Bi4Cu4S9 (Pnma) by r2SCAN with HSE06 band edges (remark: only lower bounds) → p type limit above valence band 0.08 eV, n type limit below conduction band 0.67 eV
Y2OS2 (P21/c), (001) facet, S termination above S and O by r2SCAN → filled surface states above valence top 0.11 eV, tensile surface stress averaged over directions 0.5 N/m
ScAl7N8 (Cm), magnesium-for-aluminum substitution, lattice site 2a (0.51 0 0.01), growth environment most favourable for its incorporation by r2SCAN with HSE06 band edges (remark: further charges may be stable) → formation energy with Fermi level in mid gap 0.28 eV
AgInS2 (R-3m), sulfur vacancy defect by r2SCAN with HSE06 band edges (remark: further charges may be stable) → transition level above valence band (+2/+1) 0.87 eV, transition level below conduction band (+2/+1) 0.04 eV, transition level above valence band (+1/0) 0.87 eV, transition level below conduction band (+1/0) 0.04 eV
rutile (TiO2), lithium in an interstitial position by r2SCAN with HSE06 band edges (remark: further charges may be stable) → transition level below conduction band (+1/0) 0.10 eV
kyawthuite (BiSbO4), (100) facet, a half layer of Bi termination above O, from the bulk band edges by HSE06 → electron affinity 1.99 eV
Ba2MgMoO6 (Fm-3m), self-trapped electron by r2SCAN → trapping energy 0.27 eV, level below conduction band 1.10 eV, distortion energy 0.83 eV
Chevrel-phase Mo3S4, dilute limit of In doping by r2SCAN (remark: it replaces S) → heat of solution at saturation 0.39 eV, change of volume 1.8 Å³ per solute atom
In6IrO12 (R-3), (21-34) facet, O termination above In6IrO10, from the bulk band edges by r2SCAN → ionization potential 6.31 eV
C9H5CrNO4 (P21/c), F on O's site, site 4e at 0.45 0.62 0.05 by r2SCAN+rVV10 with HSE06 band edges → unpaired electrons (charge 0) 1, unpaired electrons (charge -1) 0.00
CsCl-type VFe, (111) facet, a half layer of V termination above Fe by r2SCAN → surface energy 2.81 J/m2
Y3SbO7 (Cmcm), neutral Y vacancy, site 8g at 0.23 0.27 0.25, Y-rich by r2SCAN → formation energy 13.24 eV
Cr7(PO4)6 (P-1), (010) facet, O (out of CrO3) termination above CrO2 (out of CrO3) and P by r2SCAN+U → moment within spheres of topmost atoms (Cr) 2.29 μB
AlN, defect pair of a carbon-for-nitrogen substitution and a beryllium-for-aluminum substitution by HSE06 (remark: Be_Al–C_N(+4) may not be converged; C_N(+4) may not be converged) → binding energy (positive if they attract) (Be_Al(0) + C_N(+4) → Be_Al–C_N(+4)) 3.84 eV
LaB6 (Pm-3m), neutral boron vacancy defect, B-rich limit by r2SCAN → unrelaxed formation energy 3.61 eV
ZnSnF6 (R-3), aluminum-for-tin substitution by r2SCAN with HSE06 band edges (remark: further charges may be stable) → zero phonon line (electron capture at charge 0) 3.84 eV, relaxation energy (electron capture at charge 0) 2.53 eV, mean phonon energy (electron capture at charge 0) 54 meV, lower bound on the Huang Rhys factor (electron capture at charge 0) 46.9, classical barrier to nonradiative capture (electron capture at charge 0) 0.17 eV, emission peak if radiative (electron capture at charge 0) 1.30 eV
Ba (Im-3m), (211) facet, a half layer of Ba termination above Ba by r2SCAN → outer atoms move out from slab middle (Ba) -0.17 Å
CdTe, defect pair of a phosphorus-for-tellurium substitution and a gallium-for-cadmium substitution by HSE06 (remark: the host may rearrange around P_Te(+1)) → binding energy (positive if they attract) (Fermi level at the valence band's top) 0.35 eV
Ba4Zr3TiO12 (I4mm), migration of the barium vacancy, ion charge: 2, path: the easiest by r2SCAN on a learned potential's paths → migration barrier 3.99 eV
Ba5Nb3.5Ta0.5O15 (P-3m1), random alloy by r2SCAN → volume 14.4 Å³/atom
Mo5Ge3 (I4/mcm), (101) facet, Mo termination above Ge by r2SCAN → tensile surface stress averaged over directions 2.9 N/m
Nb3B4 (Immm), dilute limit of Cr doping by r2SCAN (remark: it replaces Nb; with a chemical potential of -1.2 eV for the replaced atom) → heat of solution from its element 0.25 eV
RuO2 (P42/mnm), (110) surface, ending in O over Ru2O2 by r2SCAN → work function 5.69 eV [expt.: RuO2 (P42/mnm): work function 4.95 eV (uniformly oxidised above 600 C)]
Ag2ZnFeF7 weberite, (110) facet, a half layer of F termination above F and F, from the bulk band edges by HSE06 → electron affinity 4.71 eV